- rhombohedral LiAc4HgGe2 in R-3m, under uniaxial strain of +3% in the [0001] direction: SCAN computed band gap 0.00 eV
- ordered Hf0.5Zr0.5S2, freestanding sheet, in-plane uniaxial ε = +3%, ⊥ shortest lattice translation: PBE0@PBE computed band gap 2.91 eV
- orthorhombic LaSbN2I2 in Pmm2: DFT-LDA computed band gap 0.00 eV
- rhombohedral SrTi2HfO6 in R32, pressurized to 6 GPa: optB88-vdW computed band gap 0.00 eV